First-principles data

| Compound | Symmetry | Method | Excess of the least direct gap over the band gap by DD-r2SCANH [eV] |
|---|---|---|---|
| thallium lead bromide (TlPb2Br5) | I4/mcm, tetragonal | DD-r2SCANH with spin-orbit coupling | 0.14 |
| rubidium silver iridium fluoride (Rb2AgIrF6) | Fm-3m, cubic | DD-r2SCANH with spin-orbit coupling | 0.00 |
| potassium lithium niobium oxide (KLi2NbO4) | Ama2, orthorhombic | DD-r2SCANH with spin-orbit coupling | 0.12 |
| cesium silver gold sulfide (CsAgAu2S2) | Cmcm, orthorhombic | DD-r2SCANH with spin-orbit coupling | 0.17 |
| cesium phosphide (Cs3P7) | R3c, rhombohedral | DD-r2SCANH with spin-orbit coupling | 0.00 |
| calcium beryllium cadmium arsenide (CaBe4CdAs4) | P-3m1, trigonal | DD-r2SCANH with spin-orbit coupling | 1.12 |
| ScB2CO6 | P-1, triclinic | DD-r2SCANH | 0.17 |
| KSbF6 | Ia-3 | DD-r2SCANH with spin-orbit coupling | 0.06 |
| TlBa2SbO6 | C2/m, monoclinic | DD-r2SCANH with spin-orbit coupling | 0.00 |
| MgAl2S4 | R3m | DD-r2SCANH | 0.77 |
| (H3O)AlF4 | C2/m, monoclinic | DD-r2SCANH | 0.02 |
| NaAlSi3O8 | P-4, tetragonal | DD-r2SCANH | 0.00 |